Calculated properties

## CuAl3 in R-3m, (010) surface, 8.4 Å film
EAM (force field) results
surface energy: 1.17 J/m2

## Ga2AlSb3 in P3m1, (11-20) surface, 4.3 Å film
DFT-r2SCAN results
remark: doubtful: it includes the strain energy of another functional's geometry
surface energy: 0.48 J/m2